[ωB97X-D3(BJ)] gaseous P(NEt2)2(OH)⁺, doublet, cation of: bis(diethylamino)(hydroxy)phosphine: shortest P-N distance (center to ligand) = 1.614 Å, longest P-N distance (center to ligand) = 1.637 Å, P-O distance = 1.601 Å, N-P-N angle = 111 degrees, smallest N-P-O angle = 101 degrees, largest N-P-O angle = 113 degrees